Crystal, Space group, Functional, "Absorption cross section per particle volume (C_abs/V) for a small sphere immersed in water, 400 to 700 nm [μm²/μm³]", "Absorption cross section per particle volume (C_abs/V) for a small sphere immersed in water, 700 to 1350 nm [μm²/μm³]"
Cs₂KTe₃, "Cmcm, orthorhombic", r2SCAN+rVV10, 17, 0.72
Pd₂GeAs, "Pmc2₁, orthorhombic", DFT-r2SCAN, 16, 4.9
Ba4SrAu5, P4/mmm, DFT-r2SCAN, 33, 14
Ca₂Ir₃ZnGa₄, "P4̄m2, tetragonal", DFT-r2SCAN, 20, 4.3
Ba₂Au₄Zn₃Sn, "P4̄m2, tetragonal", DFT-r2SCAN, 21, 4.7
Hf₂ZrPt, "P4/mmm, tetragonal", DFT-r2SCAN, 16, 4.4
MgCo2B2, Fddd, DFT-r2SCAN, 16, 5.0
Fe₄Pt₅Ag, "P4/mmm, tetragonal", DFT-r2SCAN, 13, 5.2
Ba₂NiIr, "R3m, rhombohedral", r2SCAN+rVV10, 17, 6.1
Sr₃Pd₂P₃, "Cmcm, orthorhombic", DFT-r2SCAN, 13, 6.9
Sc₂Mg₃Ag₄, "P3̄m1, trigonal", DFT-r2SCAN, 26, 5.5
PdAuBi, "I4mm, tetragonal", DFT-r2SCAN, 14, 5.5
VNi₂Al₃, "P4/mmm, tetragonal", DFT-r2SCAN, 16, 4.2
BaAuZn₃, "I4mm, tetragonal", DFT-r2SCAN, 21, 4.4
Sr2NiGe, R3m, r2SCAN+rVV10, 43, 7.6
SrLaAgSi₃, "Fmmm, orthorhombic", DFT-r2SCAN, 12, 6.4